At the DFT-PBEsol level, Co₃NiSi₄ (R3, no. 146) ((0001)-plane biaxial strain: +3%, cell clamped out of plane) shows a density of states within about 0.2 eV of the Fermi level of 0.418 states/eV per atom.
At the DFT (r2SCAN) level, GdTiGe (I4/mmm) (-2% biaxial strain in the (001) plane) shows a density of states within about 0.2 eV of the Fermi level of 0.352 states/eV per atom, a spin polarisation near the Fermi level of 24.55 % and a largest spin moment on one atom of 7.042 μB.
At the DFT (r2SCAN) level, La₂TiInO₆ (P4/mmm, no. 123) (remark: doubtful) shows a density of states within about 0.2 eV of the Fermi level of 0.405 states/eV per atom.
According to DFT (LDA), V₂CN (P4/mmm, no. 123) (8 GPa) has a density of states within about 0.2 eV of the Fermi level of 0.612 states/eV per atom and a mean Fermi velocity of 4.785 10⁵ m/s.
At the r2SCAN+rVV10 level, NbPI (P6̄m2, no. 187) (+1.5% (0001) biaxial strain) shows a density of states within about 0.2 eV of the Fermi level of 1.023 states/eV per atom.
At the DFT-PBE level, FeB₄ (iron tetraboride) (Pnnm, no. 58) shows a density of states within about 0.2 eV of the Fermi level of 0.345 states/eV per atom.
At the DFT-PBE level, NbWSi4 (Amm2) (+1.5% biaxial strain in the (010) plane) shows a density of states within about 0.2 eV of the Fermi level of 0.612 states/eV per atom, an energy relative to the unstrained cell of 5.292 meV/atom and a mean in-plane stress, positive in tension of 3.846 GPa.
According to DFT-PBE, Ti4Si3Ge (P2/m) (-0.5% biaxial strain in the (001) plane) has a density of states within about 0.2 eV of the Fermi level of 0.544 states/eV per atom, an energy relative to the unstrained cell of 0.592 meV/atom and a mean in-plane stress, positive in tension of -0.845 GPa.
At the rev-vdW-DF2 level, NbMoSSe₃ (P3m1, no. 156) (-0.5% (0001) biaxial strain) shows a density of states within about 0.2 eV of the Fermi level of 0.462 states/eV per atom, an energy relative to the unstrained cell of 0.756 meV/atom and a mean in-plane stress, positive in tension of -1.062 GPa.
According to DFT-PBE, Ti₄MoN₅ (R3̄m, no. 166) (+2% (0001) biaxial strain) has a density of states within about 0.2 eV of the Fermi level of 0.493 states/eV per atom and a mean in-plane stress, positive in tension of 9.318 GPa.
At the DFT (r2SCAN) level, Ga₂In₂AsSb₃ (Pm, no. 6) shows a density of states within about 0.2 eV of the Fermi level of 0.048 states/eV per atom.
At the DFT (LDA) level, CdMnO₂ (R3̄m, no. 166) (remark: doubtful) shows a density of states within about 0.2 eV of the Fermi level of 0.180 states/eV per atom and a spin polarisation near the Fermi level of 83.15 %.
According to DFT-PBEsol, ZrNb2PdSi4 (Pm) has a density of states within about 0.2 eV of the Fermi level of 0.450 states/eV per atom.
At the PBE+D3(BJ) level, SbNbAs₂Cl₂ (P3m1, no. 156) (keeping the SbNbP₂Cl₂ lattice) shows a density of states within about 0.2 eV of the Fermi level of 0.664 states/eV per atom.
At the DFT-PBE level, Tl (elemental thallium) (Fm3̄m, no. 225) (shear strain of +1.5% between the [001] and [110] directions) shows a density of states within about 0.2 eV of the Fermi level of 0.532 states/eV per atom and a mean Fermi velocity of 11.71 10⁵ m/s.
At the DFT-PBE level, Cr2ZrTiN4 (Pmm2) (+0.5% uniaxial strain along [010]) shows a density of states within about 0.2 eV of the Fermi level of 0.265 states/eV per atom, a spin polarisation near the Fermi level of -48.00 % and a largest spin moment on one atom of 2.372 μB.
At the rVV10 level, Ba₂Bi₂Te₅ (P3̄m1, no. 164) (keeping the Pb₂Bi₂Te₅ lattice) shows a density of states within about 0.2 eV of the Fermi level of 1.162 states/eV per atom.
At the DFT-PBEsol level, NiFe (Fmmm) (+1% uniaxial strain along [100]) shows a density of states within about 0.2 eV of the Fermi level of 0.918 states/eV per atom, a spin polarisation near the Fermi level of -51.75 %, a largest spin moment on one atom of 2.590 μB, an energy relative to the unstrained cell of 0.856 meV/atom and a uniaxial stress, positive in tension of 2.264 GPa. When unstrained Fe0.5Ni0.5 (alloy, Fm-3m) is measured, the ordered moment is 2.6 μB (for Fe, neutron diffraction and magnetometry).
According to DFT-PBEsol, RuAg (R3̄m, no. 166) (keeping the CoAg lattice) has a density of states within about 0.2 eV of the Fermi level of 1.127 states/eV per atom and a mean Fermi velocity of 4.187 10⁵ m/s.
According to DFT (r2SCAN), AuSn₂In₂ (C222, no. 21) has a density of states within about 0.2 eV of the Fermi level of 0.354 states/eV per atom.
According to TPSS, L12 Cu₃Ag (-1% (001) biaxial strain) has a density of states within about 0.2 eV of the Fermi level of 0.275 states/eV per atom, an energy relative to the unstrained cell of 2.165 meV/atom and a mean in-plane stress, positive in tension of -1.767 GPa.
According to LAK, antiperovskite Cr₃GaN (Pm3̄m, no. 221) has a density of states within about 0.2 eV of the Fermi level of 0.899 states/eV per atom.
According to DFT-PBE, Fe₃Ni₂ (P4/mmm, no. 123) (+2.4% (001) biaxial strain) has a density of states within about 0.2 eV of the Fermi level of 0.723 states/eV per atom, a spin polarisation near the Fermi level of -55.92 %, a largest spin moment on one atom of 2.695 μB and a mean in-plane stress, positive in tension of 4.426 GPa. In the lab, unstrained Fe0.6Ni0.4 (alloy, Fm-3m) shows an ordered moment of 2.44 μB (polycrystal, for Fe, 298 K, disordered, neutron scattering).
At the DFT (LDA) level, NiSnSb₂ (R3m, no. 160) shows a density of states within about 0.2 eV of the Fermi level of 0.631 states/eV per atom and a mean Fermi velocity of 5.598 10⁵ m/s.